DFT (PBEsol) predicts that a Ba dopant on an Y site in orthorhombic YCuO3 [Pnma] (1-in-8 replacement) has a M_tot per cell of 0.978 μB and a max. atomic spin moment ms of 0.110 μB. HSEsol predicts that orthorhombic YScIr(001) [Pnma] (4.3 Å thick) (remark: doubtful: it includes the strain energy of another functional's geometry) has an E_surf of 0.97 J/m2. DD-r²SCANH gives Hg substituting for Na (site 1 of 2) in Na2LiIrCl6 [R3] (1 in 8) a calculated energy of the lowest unoccupied state relative to the highest occupied state of 2.755 eV, a M_tot per cell of 1 μB and a max. atomic spin moment ms of 0.501 μB. r2SCAN meta-GGA gives the (110) surface of BaPt2Sb2 [C2/m] (19.1 Å film) a D(E) averaged from about 0.2 eV below to about 0.2 eV above EF of 0.479 states/eV per atom. SevenNet-l3i5 (machine-learned potential) predicts that tetragonal ScPd7Ge2 [I4/mmm] has a V/N of 16.7 Å3/atom. MS-PBEl predicts that a slab cut parallel to the (001) plane of NiCuTe (~12 Å thick, indexed on the ordered crystal's axes, outermost Cu replaced by Fe) has a net magnetization of 0.57 μB/atom. r2SCAN meta-GGA gives orthorhombic WIr2Co [Amm2] a D(E) averaged from about 0.4 eV below to about 0.4 eV above EF of 0.500 states/eV per atom, an electron spin polarization in an energy window around EF of 7.75 % and a max. atomic spin moment ms of 1.399 μB. r2SCAN meta-GGA gives Al substituting for Zn in AgZnGa [I4mm] (1 in 9) a unit cell dimension a of 3.509 angstrom, a unit-cell parameter c of 8.013 angstrom, an average nearest-neighbor distance at the 10-coordinate dopant site of 2.797 angstrom and a relative change in mean atomic volume of 0.510 %. HSE06 hybrid DFT predicts that the neutral Mg vacancy (4-fold site) in rhombohedral MgV2O4 [R3m] (28-site supercell) has an electron spin polarization in an energy window around EF of 100 %, a M_tot per cell of 14 μB and a max. atomic spin moment ms of 1.627 μB. HISS gives the (010) surface of Pb5S3Te2 [R-3m] (8.7 Å film) a calculated energy gap of 1.78 eV. r²SCAN+rVV10 gives Ta4FeP [P4/mcc] a D(E) averaged from about 0.4 eV below to about 0.4 eV above EF of 0.746 states/eV per atom. r²SCAN+D3(BJ) gives a 2D slab of rhombohedral Zr3VSe8 [R-3m] (N = 2 layers) a calculated energy gap of 0.00 eV. r2SCAN meta-GGA gives the neutral Ni vacancy (next to 2 Ge and 10 Ni) in tetragonal Ni8Ge [I4/mmm] (27-site supercell) an average outward breathing displacement of the defect's nearest neighbours of -0.026 angstrom and a largest atomic shift in the host crystal of 0.049 angstrom. PBEsol+DMFT gives rhombohedral Cr2HfVN4 [R3m] a largest long-lived d-shell local moment in the paramagnetic state of 2.792 μB and a largest instantaneous d-shell magnetic moment of 3.018 μB. r²SCAN+rVV10 predicts that a Pb dopant on a Cu site in 2H-ScCuO2 (1-in-8 replacement) has a calculated largest energy gap near the Fermi level of 1.108 eV and a calculated energy of the lowest unoccupied state relative to the highest occupied state of 0.000 eV. In the lab, undoped ScCuO2 (phase not stated) shows a band gap of 3.5 eV. HSE06 hybrid DFT predicts that a Sb dopant on a Hf site in rhombohedral MgV2HfO6 [R3] (1-in-4 replacement) (remark: doubtful: it includes the strain energy of another functional's geometry) has an energy of substitution of 7.42 eV. DFT (PBEsol) predicts that monoclinic Al3Ga2N3As2 [C2] has an isotropic aggregate VP of 6.734 km s⁻¹, a polycrystalline shear wave velocity of 3.764 km s⁻¹ and a Debye characteristic temperature from elastic data of 509.2 K. DFT (PBEsol) gives monoclinic La8AgSn2(010) [C2/m] (8.0 Å thick) an E_vac − EF of 3.15 eV. rVV10 gives a 2D slab of orthorhombic NdTe3 [Cmcm] (N = 2 layers) a net magnetization of 0.75 μB/atom. PET-MAD-S 1.6+D3(BJ) (machine-learned potential) gives gamma-H4NBr [P4/nmm] a c44 of 13.95 GPa and a VRH Poisson's ratio of 0.185. BEEF-vdW gives tetragonal Au2CuIn [I4/mmm] (remark: doubtful: it includes the strain energy of another functional's geometry) a formation enthalpy of -0.04 eV per atom. DFT-LDA predicts that a neutral Cu antisite on the S site in orthorhombic CuHgSI [Pna21] (32-site supercell) (remark: doubtful) has a M_tot per cell of 0.000 μB and a max. atomic spin moment ms of 0.000 μB. DFT (PBEsol) predicts that Rb2VMnF6 [Fm-3m] has a max. atomic spin moment ms of 4.086 μB. DFT (PBEsol) gives tetragonal Ti2Fe2CoIrIn2 [P-4m2] a V/N of 13.9 Å3/atom.